Ir(MeCp)(COD)/H2O2 process for thermal ALD of Ir on Ir(111), doses: 10 Pa for 2 s then 100 Pa for 10 s, with 5 s purges, cod: 1,5-cyclooctadiene by a mean-field microkinetic model on optB88-vdW//rev-vdW-DF2 (worse than guessing on published processes) (remark: this model missed its lab check; the model has no sink for the precursor's carbon, so any that stays limits growth; etching; that may be false, as this functional puts deposition too far uphill; the outcome rests on a by-product's vapour pressure, which is very unsure; etching may be this functional's error) => net GPC (Ir, 400 °C) -0.67 atoms/nm²